Within PBEsol, tetragonal Na$_{2}$ScBiSb (P4/nmm) (at 1 GPa) is found to have a change in volume of -3.913 %. orthorhombic HfSn$_{3}$O$_{8}$ (Pmmm) ([100], [001] shear strain component = +2.25%) was studied in GLLB-SC, where its mean electron mass equals 0.31 m_e. CdPbSTe (R3m) was studied in TPSS, where its hole mass (harmonic mean over directions) equals 0.744 m_e. BaNaP6 (Cm) (+3.38% shear strain between [001] and [010]) was studied in r2SCAN+D3(BJ), where its calculated band gap equals 0.00 eV.